Simulation summary

When Hf3ZrO8 (space group P-4m2) (-1% biaxial strain in the (001) plane) is calculated with DFT (PBE), the strain-induced change in total energy is 4.209 meV/atom and the average of the two in-plane principal stresses (tension taken as positive) is -5.783 GPa.
We ran MACE-MPA-0 (machine-learned potential) on ordered InP0.125As0.875 (space group I-42m, tetragonal) ((110)-plane biaxial strain: +1.5%) and found that its strain-induced change in total energy is 3.921 meV/atom and its average of the two in-plane principal stresses (tension taken as positive) is 1.415 GPa.
We ran optB88-vdW on 3R-WS2 (space group R3m, rhombohedral) (under uniaxial strain of +1.6% in the [11-20] direction, other dimensions fixed) and found that its strain-induced change in total energy is 3.371 meV/atom and its uniaxial stress (tension positive) is 3.591 GPa.
When Cd3SeTe2 (space group I-4m2, tetragonal) (under uniaxial strain of -3.6% in the [100] direction, other dimensions fixed) is calculated with bond-order (force field), the strain-induced change in total energy is 8.403 meV/atom and the uniaxial stress (tension positive) is -2.377 GPa.
We ran DFT (LDA) on Ge2Bi2Te5 (space group R3m, rhombohedral) ((0001)-plane biaxial strain: +2.25%) and found that its strain-induced change in total energy is 7.555 meV/atom and its average of the two in-plane principal stresses (tension taken as positive) is 1.717 GPa.
When the lead cadmium tin telluride Pb2Cd2SnTe5 (space group R3m, rhombohedral) ((0001)-plane biaxial strain: -0.75%) is calculated with PET-OMat-S (machine-learned potential), the strain-induced change in total energy is 0.583 meV/atom and the average of the two in-plane principal stresses (tension taken as positive) is -0.393 GPa.
When ordered Ge0.5Si2.5N4 (space group Pm, monoclinic) (-1.5% [010] uniaxial strain) is calculated with PET-MAD-S 1.6 (machine-learned potential), the strain-induced change in total energy is 3.642 meV/atom and the uniaxial stress (tension positive) is -7.342 GPa.
We ran DFT (PBEsol) on the indium gallium zinc oxide InGaZnO4 (space group R3m, rhombohedral) ((0001)-plane biaxial strain: -1%) and found that its strain-induced change in total energy is 2.088 meV/atom and its average of the two in-plane principal stresses (tension taken as positive) is -2.864 GPa.
We ran PET-MAD-S 1.6 (machine-learned potential) on Ti2SiGe (space group Pmma) (+3% biaxial strain in the (100) plane) (remark: doubtful: it relaxed to a cell whose proportions differ from the given one's by over 8%) and found that its strain-induced change in total energy is 4.301 meV/atom and its average of the two in-plane principal stresses (tension taken as positive) is 1.380 GPa.
We ran Tersoff (force field) on ordered Ge0.375Si0.625 (space group Amm2, orthorhombic) (under uniaxial strain of -2.4% in the [010] direction, other dimensions fixed) and found that its strain-induced change in total energy is 6.572 meV/atom and its uniaxial stress (tension positive) is -4.232 GPa.
We ran GFN1-xTB (tight binding) on the titanium niobium vanadium nitride Ti2NbVN4 (space group C2/m, monoclinic) ((100)-plane biaxial strain: -0.8%) and found that its strain-induced change in total energy is 1.298 meV/atom and its average of the two in-plane principal stresses (tension taken as positive) is -3.527 GPa.
When AlB5N6 (space group R32) (-0.8% uniaxial strain along [11-20]) is calculated with MACE-MPA-0+D3(BJ) (machine-learned potential), the strain-induced change in total energy is 1.006 meV/atom and the uniaxial stress (tension positive) is -4.307 GPa.
When KLaZrTiO6 (space group I-4) (+3% biaxial strain in the (001) plane) is calculated with PET-MAD-S 1.6 (machine-learned potential), the strain-induced change in total energy is 20.25 meV/atom and the average of the two in-plane principal stresses (tension taken as positive) is 8.098 GPa.
We ran PET-OMat-S+D3(BJ) (machine-learned potential) on ordered W0.5Mo0.5S2 (space group P-6m2, hexagonal) (+2.25% (0001) biaxial strain, out-of-plane dimension fixed) and found that its strain-induced change in total energy is 14.72 meV/atom and its average of the two in-plane principal stresses (tension taken as positive) is 5.760 GPa.
When the aluminum indium gallium oxide AlIn2GaO6 (space group R3, rhombohedral) ((0001)-plane biaxial strain: -4.5%) is calculated with DFT (r2SCAN), the strain-induced change in total energy is 63.84 meV/atom and the average of the two in-plane principal stresses (tension taken as positive) is -21.37 GPa.
When ordered Si0.5Ge0.5 (space group Ama2, orthorhombic) (-1% [010] uniaxial strain) is calculated with DFT (PBE), the strain-induced change in total energy is 0.673 meV/atom and the uniaxial stress (tension positive) is -0.969 GPa.